With r2SCAN with spin–orbit coupling, we obtain for holes in Al7 N8 Y1 [Cm] (remark: The holes are so heavy that they may hop rather than move in bands, which the calculation assumes) a Seebeck coefficient at 300 K (doping 1e+18 per cm³) of 743 μV/K, a Seebeck coefficient at 300 K (doping 1e+19 per cm³) of 545 μV/K, a Seebeck coefficient at 300 K (doping 1e+20 per cm³) of 348 μV/K and a Seebeck coefficient at 300 K (doping 1e+21 per cm³) of 157 μV/K.
Calculations on Ag2ScAlTe4 [I-4] with r2SCAN and r2SCAN+rVV10 (remark: signs depend on the cell's orientation) yield an electrons' part of the Pockels coefficient (r41) of -5.38 pm/V, an electrons' part of the Pockels coefficient (r63) of -5.36 pm/V, an electrons' part of the Pockels coefficient (r13) of 0.39 pm/V and an electrons' part of the Pockels coefficient (r51) of 0.39 pm/V.
Calculations on Ag3 F14 Zr2 [P-1] with r2SCAN yield a vibrational free energy (50 K) of 46 meV/atom, a vibrational free energy (100 K) of 43 meV/atom, a vibrational free energy (200 K) of 27 meV/atom, a vibrational free energy (298 K) of 2 meV/atom, a vibrational free energy (600 K) of -114 meV/atom and a vibrational free energy (1000 K) of -325 meV/atom.
With r2SCAN+rVV10, we obtain for Al1 Cu1 Hg2 Se4 [I-4] (remark: without LO-TO splitting) a top optical phonon of 357 cm⁻¹.
With r2SCAN, we obtain for O6 Pa2 Pb1 [P-3m1] (at 300 K) a lattice thermal conductivity within one 100 nm grain (a) of 2.8 W/(m K), a lattice thermal conductivity within one 100 nm grain (b) of 2.8 W/(m K) and a lattice thermal conductivity within one 100 nm grain (c) of 1.8 W/(m K).
Calculations on holes in Ba2NiPtO6 [P-3m1] with r2SCAN+U with spin–orbit coupling (remark: The undoped crystal's own electrons and holes change the coefficient by 10 μV/K or more up to 10¹⁹ per cm³ at 900 K, and the second set's often at heavier doping and lower temperature too. Those values, of which some even have their sign reversed, hang on the gap, and on giving electrons and holes the same relaxation time. HSE06 gives these bands a gap of 2.47 eV; The holes are so heavy that they may hop rather than move in bands, which the calculation assumes) yield a Seebeck coefficient at 600 K (doping 1e+18 per cm³) of 817 μV/K, a Seebeck coefficient at 600 K (doping 1e+19 per cm³) of 620 μV/K, a Seebeck coefficient at 600 K (doping 1e+20 per cm³) of 421 μV/K and a Seebeck coefficient at 600 K (doping 1e+21 per cm³) of 222 μV/K.
With r2SCAN+U, we obtain for double perovskite La2NiPtO6 (remark: without LO-TO splitting) a top optical phonon of 635 cm⁻¹.
Calculations on Ag2 Ba1 S1 Se3 Ti1 [P1] with r2SCAN and r2SCAN+rVV10 yield a static permittivity of 14.3.